Calculated properties

| Crystal | System | Method | Remark | Result |
|---|---|---|---|---|
| Y+P co-substituted Hf0.5Zr0.5O2 with the tetragonal P42/nmc structure (cation-site fractions: 9.38% Y, 9.38% P) | fully relaxed, single Hf13Zr13Y3P3O64 SQS | r2SCAN+rVV10 | the tetragonal cell is distorted, and is tetragonal only on average | effective coordination number of Y 7.0; mean bond length of Y 2.285 Å; effective coordination number of Hf 6.1; mean bond length of Hf 2.111 Å; effective coordination number of Zr 6.1; mean bond length of Zr 2.124 Å |
| the reaction WO(C2H4)F3* → WOF3* + C2H4* on W(110) | - | RPBE//rev-vdW-DF2 | - | activation barrier from the adsorbed reactant 0.42 eV |
| pre-reaction complex for the gas-phase reaction MoOF4 + B(OH)(OSiH3)2 → MoO(OB(OSiH3)2)F3 + HF | singlet; second reactant: a molecular model of boron's hydroxyl; surface modeled: silica | ωB97M-V//ωB97X-D3(BJ) | not checked against measurements | enthalpy at 298 K relative to the separated reactants -59.4 kJ/mol |
| amorphous HfO2 between TiN(001) electrodes with 5.2 more O per nm² | O atom (bonded to 1 Si at 1.66 Å and 2 Hf at 2.09 to 2.17 Å; bonded to the added Si; 3.9 Å into the amorphous HfO2 from the electrode's outer plane) at Si on Hf's site (3.1 Å into the amorphous HfO2 from the electrode's outer plane) in a stack | PBEsol ΔSCF on r2SCAN geometries | atoms' shifts narrowly missed their lab check; one small model of the interface; the stack has a lower, rebuilt form | core-level O 1s binding-energy shift (relative to the same atom without the defect) 0.73 eV; initial-state part of the O 1s shift (relative to the same atom without the defect) 0.32 eV; final-state (screening) part of the O 1s shift (relative to the same atom without the defect) 0.41 eV |